Computed values

* ReFeP (Pnma, #62): PET-OMat-S (machine-learned potential) energy of formation -0.39 eV per atom
* Cs2HfCl5I (I4mm): r2SCAN meta-GGA energy of formation -2.21 eV per atom
* MgZr3 (Pmmn, #59): HSE06 hybrid DFT (remark: doubtful: it includes the strain energy of another functional's geometry) energy of formation 0.06 eV per atom
* Fe3CoNi3 (R3m): DFT (PBEsol) energy of formation 0.04 eV per atom
* Pb7Ga2 (P-31m, #162): vdW-DF-cx (remark: doubtful: it includes the strain energy of another functional's geometry) energy of formation 0.04 eV per atom
* In3Al2GaSb6 (P31m, #157): DFT (PBEsol) energy of formation -0.07 eV per atom
* La3PdPt3Ga4 (Imm2): HSE06 hybrid DFT energy of formation -1.08 eV per atom
* Pd2AgCu3 (P4/mmm): PET-OMat-S (machine-learned potential) energy of formation -0.08 eV per atom